DFT results

At the HSE06 ΔSCF on r2SCAN geometries level, Mg on Ga's site next to Sn on Ga's site in β-Ga2O3 [C2/m] (charge 0, on the Ga site with 6 O at 1.94 to 2.07 Å, atom: O with 1 Ga at 1.82 Å, 1 Sn at 1.99 Å and 1 Mg at 2.04 Å, 2.0 Å from the defect) (remark: such values missed their lab check) shows a core-level O 1s binding-energy shift (relative to the same site in the perfect crystal) of -0.07 eV and a core-level O 1s binding-energy shift (relative to the mean over O's sites in the perfect crystal) of -0.30 eV.